Computed values

MACE-MPA-0 (machine-learned potential) predicts that PbH4O2Br2 (C2/m, monoclinic) (remark: doubtful: it relaxed to a cell whose proportions differ from the given one's by over 8%) has a modulus of rigidity (Hill average) of 3.61 GPa, a VRH-averaged elastic modulus E of 9.79 GPa, a VRH Poisson's ratio of 0.356, a polycrystalline longitudinal elastic wave velocity vl of 2.112 km/s, a shear sound speed (polycrystalline) of 0.998 km/s and a Debye temperature ΘD from the average sound velocity of 122.2 K.